DFT results

Compound & Space group & Case & Method & D(E) averaged from about 0.4 eV below to about 0.4 eV above EF [states/eV per atom] \\
\hline
Mg2HfIn & P4/mmm & Nb at the Hf position (Nb_Hf), 1 in 8 & r2SCAN meta-GGA & 0.406 \\
Cd5Sn3Se8 & R-3m & neutral Cd vacancy (site 2 of 3), 32-atom cell & r2SCAN meta-GGA & 0.213 \\